DFT (r2SCAN) gives rhombohedral Zn17Lu2 (space group R-3m) an average DOS within approximately ±0.4 eV of the Fermi level of 0.219 states/eV per atom.
DFT (PBEsol) gives a neutral Co vacancy in Co3NiSi8 (space group Pm-3m) (24-atom cell) an average DOS within approximately ±0.4 eV of the Fermi level of 0.271 states/eV per atom.
rev-vdW-DF2 gives a Sb atom occupying a Ta lattice site in monoclinic Nb2Ta4N3 (space group C2/m) (x_Sb = 8.33%) an average DOS within approximately ±0.4 eV of the Fermi level of 0.409 states/eV per atom.
r2SCAN+rVV10 predicts that a Li atom occupying a Ni lattice site in Heusler MnNi2Sb (space group Fm-3m) (x_Li = 25%) has an average DOS within approximately ±0.4 eV of the Fermi level of 0.338 states/eV per atom, a degree of spin polarisation around E_F of 0.31 %, a total spin moment m_s of the cell of 8.794 Bohr magnetons and a largest atomic spin magnetic moment of 3.979 Bohr magnetons.
PW91 gives Fe2PtNi9 (space group P-3m1) an average DOS within approximately ±0.4 eV of the Fermi level of 1.074 states/eV per atom, a degree of spin polarisation around E_F of -56.03 % and a largest atomic spin magnetic moment of 2.945 Bohr magnetons.
GFN1-xTB (tight binding) gives monoclinic Pt3S2Se4 (space group C2/m) an average DOS within approximately ±0.4 eV of the Fermi level of 0.275 states/eV per atom.
rev-vdW-DF2 predicts that body-centered cubic columbium (remark: doubtful) has an average DOS within approximately ±0.4 eV of the Fermi level of 1.389 states/eV per atom.
PW91 predicts that rhombohedral ordered Ge0.9Sn0.1 (space group R3m) has an average DOS within approximately ±0.4 eV of the Fermi level of 0.057 states/eV per atom.
rev-vdW-DF2 predicts that a Hf atom occupying a Nb lattice site in tetragonal ordered Ta0.5Nb0.5C (space group P4/mmm) (on 1 of 8 sublattice sites) has an average DOS within approximately ±0.4 eV of the Fermi level of 0.340 states/eV per atom.
AM05 predicts that orthorhombic NbMo2VO8 (space group Pmmm) (remark: doubtful) has an average DOS within approximately ±0.4 eV of the Fermi level of 0.569 states/eV per atom.
revTPSS predicts that a neutral missing Mn atom in Cu2Sb-type manganese aluminum germanide (24-atom supercell) has an average DOS within approximately ±0.4 eV of the Fermi level of 0.407 states/eV per atom, a degree of spin polarisation around E_F of -14.37 %, a total spin moment m_s of the cell of 13.14 Bohr magnetons and a largest atomic spin magnetic moment of 2.263 Bohr magnetons.
DFT (LDA) predicts that P substituting for Si (next to 4 C) in GeSi2C2Sn (space group P3m1) (1 in 8) (remark: doubtful) has an average DOS within approximately ±0.4 eV of the Fermi level of 0.155 states/eV per atom.
DFT (PBE) gives VPd3Ni2Si3 (space group Amm2) an average DOS within approximately ±0.4 eV of the Fermi level of 0.681 states/eV per atom, a degree of spin polarisation around E_F of -4.92 % and a largest atomic spin magnetic moment of 0.843 Bohr magnetons.
revPBE+D3 predicts that Ga2AlPSb2 (space group P3m1) has an average DOS within approximately ±0.4 eV of the Fermi level of 0.047 states/eV per atom.
DFT (PBE) gives a neutral Hf vacancy (3-fold site) in Hf2Mo2C3 (space group R3m) (28-atom cell) an average DOS within approximately ±0.4 eV of the Fermi level of 0.473 states/eV per atom.
DFT (LDA) gives orthorhombic Cu4CaLi (space group Cmmm) (+0.5% in-plane biaxial strain, (100)-oriented (hexagonal parent {11-20})) an average DOS within approximately ±0.4 eV of the Fermi level of 0.378 states/eV per atom.